{"compound": "double perovskite MoZnBa2O6 (111)", "method": "r2SCAN+rVV10", "surface formation energy [J/m²]": 1.17}